First-principles data

* PbZr3O2 (P-4m2, #115): r2SCAN+rVV10 (remark: the magnetic order is undecided) largest local moment 0.13 μ_B, magnetic polarization J 0.01 T, modulus of the electron spin polarization P(EF) 6 %, magnetic energy difference ΔE = E_other − EFM (lowest-energy other order) 0.0 meV per magnetic atom
* MnFeO2(OH) (I41/a): r2SCAN+U+rVV10 largest local moment 4.10 μ_B, magnetic polarization J 0.97 T, magnetic energy difference ΔE = E_other − EFM (lowest-energy other order) -199 meV per magnetic atom
* Sr4TaP (P21/m): r2SCAN (remark: the magnetic order is undecided) largest local moment 0.06 μ_B, magnetic polarization J 0.00 T, modulus of the electron spin polarization P(EF) 10 %
* Sr2Bi3RuO12 (C2, #5): r2SCAN largest local moment 1.46 μ_B, magnetic polarization J 0.00 T, magnetic energy difference ΔE = E_other − EFM (lowest-energy other order) -51 meV per magnetic atom
* FeSbO3 (R3m, #160): r2SCAN+U+rVV10 largest local moment 3.88 μ_B, magnetic polarization J 0.00 T, magnetic energy difference ΔE = E_other − EFM (lowest-energy other order) -200 meV per magnetic atom
* La4NiTi2N7 (Immm): r2SCAN (remark: the magnetic order is undecided) largest local moment 0.32 μ_B, magnetic polarization J 0.00 T, modulus of the electron spin polarization P(EF) 0.00 %, magnetic energy difference ΔE = E_other − EFM (lowest-energy other order) -3 meV per magnetic atom
* Ca7Ni20H23 (Cmmm, #65): r2SCAN (remark: the magnetic order is undecided) largest local moment 0.85 μ_B, magnetic polarization J 0.26 T, modulus of the electron spin polarization P(EF) 48 %, magnetic energy difference ΔE = E_other − EFM (lowest-energy other order) 20 meV per magnetic atom
* Y2Cr2S5 (Pca2_1, #29): r2SCAN+rVV10 largest local moment 3.34 μ_B, magnetic polarization J 0.00 T, magnetic energy difference ΔE = E_other − EFM (lowest-energy other order) -34 meV per magnetic atom
* TaCo6Zn (Fm-3m, #225): r2SCAN largest local moment 1.40 μ_B, magnetic polarization J 0.88 T, modulus of the electron spin polarization P(EF) 81 %, magnetic energy difference ΔE = E_other − EFM (lowest-energy other order) 64 meV per magnetic atom
* Ti4FeNi3Pb3Bi (R3m, #160): r2SCAN largest local moment 2.12 μ_B, magnetic polarization J 0.00 T, modulus of the electron spin polarization P(EF) 0.00 %, magnetic energy difference ΔE = E_other − EFM (lowest-energy other order) -10 meV per magnetic atom
* Ni2CoS6 (P2_1/c, #14): r2SCAN (remark: the magnetic order is undecided) largest local moment 1.25 μ_B, magnetic polarization J 0.00 T, magnetic energy difference ΔE = E_other − EFM (lowest-energy other order) -22 meV per magnetic atom
* Au2RuMoO6 (P3): r2SCAN+U (remark: the magnetic order is undecided) largest local moment 1.52 μ_B, magnetic polarization J 0.06 T, modulus of the electron spin polarization P(EF) 13 %